{"formula": "absorbed moisture (a single H2O, molecular or as two -OH groups) in amorphous indium-gallium-zinc oxide with a metal atom ratio of 2:1:1", "xc": "DD-PBE0", "remark": "a learned potential made the glass; not checked against measurements, and a related check on crystals missed", "standard deviation over sites beside voids of the energy as two hydroxyls less that as the whole molecule [eV]": 0.31}